Simulation summary

BiNd$_{2}$Rb$_{3}$Se$_{6}$ (space group C2/m) | HSE (remark: 4f levels left out) | theoretical least direct gap 3.38 eV
Be$_{2}$CaN$_{2}$ (space group I4/mcm) | HSE | theoretical least direct gap 3.79 eV | theoretical band gap with spin-orbit coupling 3.68 eV
Al$_{4}$O$_{7}$Sr (space group C2/c) | r²SCAN | shear modulus 52.8 GPa | Young's modulus 137 GPa | Poisson ratio 0.30 | density 3.25 g/cm³ | hydrostatic bulk modulus 113 GPa | universal anisotropy index 0.46 [lab value: Al4O7Sr (β, orthorhombic, Cmme): density = 4.84 g/cm³ (single crystal, X-ray density, phase prepared at high pressure)]
LaTiSi2O7 (space group C2) | r2SCAN+U | mean spins with what they induce (Ti) 1 μB
Ir$_{4}$SnY$_{5}$ (space group P4/mmm) | r²SCAN | sizes of spin moments (with spin-orbit coupling, Ir) 0.04 μB | net spin moment (with spin-orbit coupling) 0.12 μB per formula unit
Ag$_{3}$Ba$_{3}$In (space group Cmcm) | r²SCAN | plasma frequency 2.23 eV | rms Fermi velocity 2.99 ×10⁵ m/s | resistivity times mean free path 32.1 ×10⁻¹⁶ Ω m² | lowest plasma frequency 1.72 eV | highest plasma frequency 2.74 eV | resistivity times mean free path along best axis 22.2 ×10⁻¹⁶ Ω m²
Ga$_{5}$MgO$_{8}$ (space group F-43m) | r²SCAN | plasma frequency 2.84 eV | rms Fermi velocity 6.11 ×10⁵ m/s | resistivity times mean free path 38.2 ×10⁻¹⁶ Ω m²
BiNi$_{2}$Y$_{5}$ (space group I4/mcm) | r²SCAN | unscreened plasma energy of free electrons 1.94 eV | least unscreened plasma energy over polarisations 1.88 eV | lowest plasmon 13.50 eV | plasmonic quality −ε1/ε2 at 633 nm 0.14 | sunlight absorbed by an opaque piece 46 % | daylight through a 10 nm film 34 %